Computed values

[r²SCAN+rVV10] PtBa4 (P2/m), (001)-oriented surface, top layer Ba, then Ba and Pt: vacuum work function = 2.48 eV
[r²SCAN] ditantalum nitride (P-31m), dilute Co dopant (remark: it replaces Ta): heat of solution ΔH_sol at the solubility limit = 2.15 eV, misfit volume ΔV = -3.2 Å³ per solute atom, μ_solute = 1.9 μ_B
[r²SCAN+rVV10 with HSE06 band edges] CsLiHgS2 (Cmme), interstitial H, in the growth that favours it most (remark: further charges may be stable): E_form at the VBM (q = +1) = -0.23 eV, E_form at the VBM (q = 0) = 2.12 eV, E_form at the VBM (q = -1) = 4.36 eV
[r²SCAN with HSE06 band edges] Sr3WN4 (Pmn21), N vacancy, site 2a at 0 0.82 0.14, in the growth that favours it most (remark: further charges may be stable): E_form at the VBM (q = +1) = -1.11 eV
[r²SCAN+rVV10 with HSE06 band edges] TeSe (P1), Te-site vacancy, 1a site at (0, 0, 0) (remark: further charges may be stable): transition level (+2/0) above E_v = 0.10 eV, transition level (+2/0) below E_c = 0.92 eV, transition level (0/−2) above E_v = 0.23 eV, transition level (0/−2) below E_c = 0.78 eV
[HSE] Cu2.25Ag0.75AsS4 (Pmn2_1), randomly mixed alloy: separation between the VBM and the conduction-band edge close to wave vector (0, 0, 0.34) = 1.16 eV, gap from the valence-band maximum to the conduction-band edge at zone-boundary k = (0, 0, 0.5) = 1.23 eV, separation between the VBM and the conduction-band edge close to wave vector (0, 0.5, 0.25) = 1.38 eV
[r²SCAN+U] Fe2TiO5 (Cmcm), (100) surface, ending in Fe2TiO5 over Fe2TiO5: surface energy γ = 1.04 J/m²
[r²SCAN] SrZn2F6 (C2/m), (010) surface, ending in SrZn2F6 over SrZn2F6: E_SS − E_V (filled surface states) = 0.18 eV, mean in-plane tensile surface stress = 0.7 N/m
[r²SCAN] Cr5Se8 (C2/m), (001)-oriented surface, top layer 2 Se, then 2 Cr: vacuum work function = 5.79 eV
[r²SCAN with HSE06 band edges] ZnSr2N2 (I4/mmm), Sr-on-Zn antisite defect: donor level (+1/0) above E_v = 0.55 eV, donor level (+1/0) below E_c = 1.12 eV
[r²SCAN] Cu2CdSi0.875Ge0.125S4 (Pmn2_1), randomly mixed alloy: alloy mixing energy E_mix = 0.4 meV/atom, regular solution parameter Ω = 0.026 eV per shared site, density = 4.34 g/cm^3, relative excess volume V^E/V_Vegard = 0.0 %
[HSE] Ru2CaBa3O9 (P-3m1), (01-11)-oriented surface, top layer CaRu2O6, then O, from the bulk band edges: ionization potential = 6.11 eV